compound  system  theory  remark  result
V_O near the nitrided SiO2/polar-face 4H-SiC interface  4.3 Å into the amorphous SiO2 from interface 2, the C face, (000-1), of 4H-SiC against nitrided SiO2, at a site bonded to 2 Si  DFT-HSE06  one site in one model; not converged with the cell's size; this method missed its lab check  (+2/0) charge transition level above the VBM of 4H-SiC 0.21 eV; +2/0 charge-transition level with respect to the 4H-SiC CBM, positive below it 2.93 eV; (+2/0) charge transition level above the a-SiO2 VBM 2.52 eV; thermodynamic transition level (+2/0), energy below the conduction band minimum of amorphous SiO2 4.95 eV
V_O near the Al2O3/4H-SiC(0001) interface  3.4 Å into the amorphous Al2O3 from interface 1, the Si face, (0001), of 4H-SiC against Al2O3, at a site bonded to 3 Al  TASK  one site in one model; a metastable level in HSE06; includes a wider rearrangement of the stack; not converged with the cell's size; the same calculation in HSE06 missed its lab check  (+1/0) charge transition level above the VBM of 4H-SiC 1.20 eV